Simulation summary

HSE06 hybrid DFT predicts that interstitial Rh in α-Al2O3 in R-3c (charge +1, spin 1, about S6 symmetry, nucleus: Al with 6 O at 1.83 to 2.06 Å, 2.84 Å from the atom with the most spin, mean of 6 alike) (remark: the isotropic part lacks core polarization) has a smallest-magnitude principal component of A(²⁷Al) of -0.25 MHz, a principal ²⁷Al hyperfine coupling of second-largest magnitude of -2.19 MHz and a largest-magnitude principal value of the ²⁷Al hyperfine tensor of -2.32 MHz.
HSE06 hybrid DFT gives substitutional Ti on the Al site complexed with substitutional O on the N site (Ti_Al–O_N) in wurtzite aluminium nitride in P63mc, #186 (charge +1, spin 1/2, about Cs symmetry, nucleus: Al with 4 N at 1.87 to 1.90 Å, 3.16 Å from the atom with the most spin, mean of 2 alike) (remark: the isotropic part lacks core polarization) a smallest-magnitude principal component of A(²⁷Al) of 10.2 MHz, a principal ²⁷Al hyperfine coupling of second-largest magnitude of 10.7 MHz and a largest-magnitude principal value of the ²⁷Al hyperfine tensor of 13.5 MHz.